Q: What does DFT-r2SCAN give for SrCaPdSi3 (Fmmm)?
A: The field gradient Vzz (Sr) is -2.09 ×10²¹ V/m², the field gradient's asymmetry (Sr) is 0.58, the quadrupole coupling size (Sr) is 15.4 MHz, the highest NQR line (Sr) is 2.49 MHz, the field gradient Vzz (Ca) is -1.04 ×10²¹ V/m² and the field gradient's asymmetry (Ca) is 0.46.

Task: estimate the r²SCAN+U result for CdNi2TeO6 (R3).
Answer: magnetic moment 0.00 μB/atom

Q: What does DFT-r2SCAN give for FeAgAl2 (P4/mmm, no. 123)?
A: The magnetic moment is 0.00 μB/atom.

Task: estimate the r²SCAN+U result for Ni7(TeO3)6Cl2 (R-3, no. 148).
Answer: bulk modulus 55 GPa

Task: estimate the r²SCAN+rVV10 result for La6Si2Te3Se (C2/m, no. 12).
Answer: width of hyperbolic range 0.00 eV and mean interband ε2 from 800 to 2500 nm 5.2

Q: What does DFT-r2SCAN give for LaMgCu4 (F-43m, no. 216)?
A: The field gradient Vzz (La) is 0.00 ×10²¹ V/m², the field gradient Vzz (Mg) is 0.00 ×10²¹ V/m², the field gradient Vzz (Cu) is -4.12 ×10²¹ V/m², the field gradient's asymmetry (Cu) is 0.00, the quadrupole coupling size (Cu) is 21.9 MHz and the highest NQR line (Cu) is 11.0 MHz.

Task: estimate the DFT-r2SCAN result for W2RuB2 (P4/mnc).
Answer: permittivity at 633 nm (ε1) -6.4 and permittivity at 633 nm (ε2) 39

Q: What does DFT-r2SCAN give for VMoRhPt (Pmmm, no. 47)?
A: The absorption of a small sphere in water (400 to 700 nm) is 7.9 μm²/μm³ and the absorption of a small sphere in water (700 to 1350 nm) is 3.1 μm²/μm³.